Rb2Hf3O7 (space group P2/m) by r²SCAN+rVV10 => mass density 6.80 g cm⁻³, ΔE vs. competing phases 71 meV per atom, cohesion energy 6.73 eV atom⁻¹
tetragonal TiH<sub>2</sub> by r2SCAN => mass density 3.89 g cm⁻³, ΔE vs. competing phases -64 meV per atom, cohesion energy 3.66 eV atom⁻¹, density of states at the Fermi level 0.27 per eV per atom; vs observed: density 3.9 g/cm³ (tetragonal); TiH2 (phase not stated): cohesive energy 3.59 eV per atom
tetragonal rubidium gallium hydride RbGaH<sub>4</sub> (space group P4/nmm, no. 129) by PBEsol => mass density 2.78 g cm⁻³
hexagonal Al<sub>3</sub>Tl<sub>4</sub>Ge<sub>3</sub>O<sub>12</sub>Cl (space group P6<sub>3</sub>, no. 173) by r2SCAN => mass density 5.41 g cm⁻³, ΔE vs. competing phases 61 meV per atom, cohesion energy 4.89 eV atom⁻¹